Calculated properties

At the DFT (r2SCAN) level, a V_N–F pair near the Si3N4/GaN heterointerface on the polar faces (interface 1 between GaN (Ga face, (0001)) and amorphous Si3N4, 1.2 Å into the Si3N4) (remark: one site in one model; shallow levels aren't counted) shows a most stable defect charge state with the Fermi energy at the valence-band maximum of GaN of 2 e and a stable charge state for the Fermi level at the GaN conduction band minimum of 0.00 e.

According to DFT (r2SCAN), Ga substituting for Si near the SiO2/GaN interfaces on both polar faces (Ga-face (0001) GaN/a-SiO2 interface 1, site 5.9 Å into the SiO2, bonded to 4 O) (remark: one site in one model; shallow levels aren't counted) has a most stable defect charge state with the Fermi energy at the valence-band maximum of GaN of 0.00 e and a stable charge state for the Fermi level at the GaN conduction band minimum of -1 e.

According to hybrid DFT (HSE06), an O vacancy with added N near the interface of Al2O3 on GaN(0001) (1.1 Å into the amorphous Al2O3 from interface 2, the N face, (000-1), of GaN against Al2O3) (remark: one site in one model; shallow levels aren't counted) has a most stable defect charge state with the Fermi energy at the valence-band maximum of GaN of 1 e and a stable charge state for the Fermi level at the GaN conduction band minimum of -1 e.

At the HISS level, V_N near the Al0.5Ga0.5N/GaN(0001) interface, with the Al0.5Ga0.5N pseudomorphic (d = 3.5 Å into Al0.5Ga0.5N from interface 1, (0001) Ga-face of GaN abutting Al0.5Ga0.5N, NN: 2 Al + 2 Ga) (remark: one site in one model; shallow levels aren't counted) shows a most stable defect charge state with the Fermi energy at the valence-band maximum of GaN of 3 e and a stable charge state for the Fermi level at the GaN conduction band minimum of 0.00 e.

According to DFT (r2SCAN), V_Al near the Al0.25Ga0.75N/GaN(0001) interface, with the Al0.25Ga0.75N pseudomorphic (Al0.25Ga0.75N side, 1.6 Å from interface 1, adjacent GaN (0001) with Ga polarity, 4 N bonded site) (remark: one site in one model; shallow levels aren't counted; the defect moves or rebonds away from this site) has a most stable defect charge state with the Fermi energy at the valence-band maximum of GaN of 3 e and a stable charge state for the Fermi level at the GaN conduction band minimum of -3 e.

According to HISS, interstitial H near the interface of Al2SiO5 on GaN(0001) (3.3 Å into the amorphous Al2SiO5 from interface 2, the N face, (000-1), of GaN against Al2SiO5, bonded to 1 O at charge +1, bonded to 2 Al at charge -1) (remark: one site in one model; shallow levels aren't counted; includes a wider rearrangement of the stack) has a most stable defect charge state with the Fermi energy at the valence-band maximum of GaN of 1 e and a stable charge state for the Fermi level at the GaN conduction band minimum of -1 e.